{"compound": "orthorhombic CoSnY", "space_group": "#62", "system": "Co-site Al (Al_Co), substituted fraction x = 1/8", "method": "DFT-r2SCAN", "electronic DOS in a window of about ±0.4 eV centered on the Fermi energy [states/eV per atom]": 0.788}
{"compound": "orthorhombic BiGa3Pt4Sr2", "space_group": "#21", "system": "neutral Sr vacancy defect (v_Sr), calculated in a cell of 30 atoms", "method": "DFT-HSE06", "electronic DOS in a window of about ±0.4 eV centered on the Fermi energy [states/eV per atom]": 0.378}
{"compound": "super-Cmcm InSb", "system": "In-site Ti (Ti_In) (site 1 of 2), substituted fraction x = 1/12", "method": "DFT-PBEsol", "electronic DOS in a window of about ±0.4 eV centered on the Fermi energy [states/eV per atom]": 0.471}
{"compound": "orthorhombic PuSb2(110) slab", "space_group": "#64", "system": "d_slab = 4.3 Å", "method": "PBEsol+SOC", "electronic DOS in a window of about ±0.4 eV centered on the Fermi energy [states/eV per atom]": 1.744, "highest spin moment of any atom [Bohr magnetons]": 4.626, "magnitude of the largest atomic orbital magnetic moment [Bohr magnetons]": 2.778}
{"compound": "cubic Au4LaSb", "space_group": "#216", "system": "neutral B interstitial (B_i), calculated in a cell of 24 atoms", "method": "revTPSS", "electronic DOS in a window of about ±0.4 eV centered on the Fermi energy [states/eV per atom]": 0.388}
{"compound": "hexagonal C2GeSnTi4", "space_group": "#187", "method": "r2SCAN+SOC", "electronic DOS in a window of about ±0.4 eV centered on the Fermi energy [states/eV per atom]": 0.423}
{"compound": "TaWS3Se", "space_group": "Pm", "method": "DFT (LDA)", "electronic DOS in a window of about ±0.4 eV centered on the Fermi energy [states/eV per atom]": 0.473}
{"compound": "triclinic C2Nb5", "space_group": "#2", "system": "neutral Nb vacancy defect (v_Nb) (site 2 of 3), calculated in a cell of 28 atoms", "method": "DFT-HSE06", "electronic DOS in a window of about ±0.4 eV centered on the Fermi energy [states/eV per atom]": 0.482}
{"compound": "monoclinic Fe4In2Ni", "space_group": "#12", "method": "SOGGA11", "electronic DOS in a window of about ±0.4 eV centered on the Fermi energy [states/eV per atom]": 0.671, "spin polarisation near the Fermi level [%]": -8.11, "highest spin moment of any atom [Bohr magnetons]": 2.312}
{"compound": "monoclinic Cu2Sc2Si3", "space_group": "#11", "system": "neutral Cu-on-Sc antisite defect (Cu_Sc) (9-fold site), calculated in a cell of 28 atoms", "method": "DFT-PBEsol", "electronic DOS in a window of about ±0.4 eV centered on the Fermi energy [states/eV per atom]": 0.267}
{"compound": "CsCl-type InRh", "space_group": "#221", "method": "DFT-HSE06", "electronic DOS in a window of about ±0.4 eV centered on the Fermi energy [states/eV per atom]": 0.401}
{"compound": "trigonal AlNiTh", "space_group": "#157", "system": "Al-site Ge (Ge_Al), substituted fraction x = 1/9", "method": "DFT-r2SCAN", "electronic DOS in a window of about ±0.4 eV centered on the Fermi energy [states/eV per atom]": 0.533}
{"compound": "tetragonal BaGe6Ir4", "space_group": "#121", "method": "DFT-PBEsol", "electronic DOS in a window of about ±0.4 eV centered on the Fermi energy [states/eV per atom]": 0.245}
{"compound": "Cu3Au-type Ir3V", "method": "DFT-HSE06", "electronic DOS in a window of about ±0.4 eV centered on the Fermi energy [states/eV per atom]": 0.361}
{"compound": "trigonal Ni4Si2Zr3", "space_group": "#157", "method": "DFT-r2SCAN", "electronic DOS in a window of about ±0.4 eV centered on the Fermi energy [states/eV per atom]": 0.759}
{"compound": "ScCuGe", "space_group": "P-62m", "system": "In substituting for Ge (next to 6 Cu and 3 Sc), 5.56% In", "method": "DFT-PBEsol", "electronic DOS in a window of about ±0.4 eV centered on the Fermi energy [states/eV per atom]": 0.264}
{"compound": "tetragonal AgIrSc2", "space_group": "#123", "system": "Ir-site In (In_Ir), substituted fraction x = 1/8", "method": "DFT-r2SCAN", "electronic DOS in a window of about ±0.4 eV centered on the Fermi energy [states/eV per atom]": 0.602}
{"compound": "tetragonal PtRh3Y4", "space_group": "#123", "system": "Pt-site Al (Al_Pt), substituted fraction x = 1/4", "method": "DFT-PBEsol", "electronic DOS in a window of about ±0.4 eV centered on the Fermi energy [states/eV per atom]": 0.523}
{"compound": "monoclinic AuSb5Ti10", "space_group": "#5", "method": "HSE12s", "electronic DOS in a window of about ±0.4 eV centered on the Fermi energy [states/eV per atom]": 0.556}
{"compound": "orthorhombic BNi2", "space_group": "#62", "method": "DFT-PBEsol", "electronic DOS in a window of about ±0.4 eV centered on the Fermi energy [states/eV per atom]": 0.595}
{"compound": "hexagonal NSnY2", "space_group": "#194", "system": "N-site O (O_N), substituted fraction x = 1/8", "method": "r2SCAN+D3(BJ)-ATM", "electronic DOS in a window of about ±0.4 eV centered on the Fermi energy [states/eV per atom]": 0.339}
{"compound": "rhombohedral La3Pt2", "space_group": "#148", "system": "La-site Sr (Sr_La) (10-fold site), substituted fraction x = 1/18", "method": "DFT-HSE06", "electronic DOS in a window of about ±0.4 eV centered on the Fermi energy [states/eV per atom]": 0.759}
{"compound": "orthorhombic IrNZr3", "space_group": "#63", "system": "Zr-site Nb (Nb_Zr) (15-fold site), substituted fraction x = 1/18", "method": "HSE03", "electronic DOS in a window of about ±0.4 eV centered on the Fermi energy [states/eV per atom]": 0.428}
{"compound": "orthorhombic Au2Ga2HfLa", "space_group": "#38", "system": "neutral Hf-on-Ga antisite defect (Hf_Ga), calculated in a cell of 24 atoms", "method": "DFT-HSE06", "electronic DOS in a window of about ±0.4 eV centered on the Fermi energy [states/eV per atom]": 0.475}